According to PBEsol+U, ZnCdMgO3 in #8 has an average volume per atom of 12.7 A^3/atom.
According to PET-MAD-S 1.6 (machine-learned potential), Al4P2AsSb in #8 has a B_0 of 67 GPa.
According to PET-MAD-S 1.6 (machine-learned potential), Na6AsBi in #187 has an enthalpy of formation of -0.52 eV per atom.
According to DFT-LDA, NbHfCo4Si4 in #65 ((010) biaxial strain, ε = +2.4%) has a computed bandgap of 0.00 eV.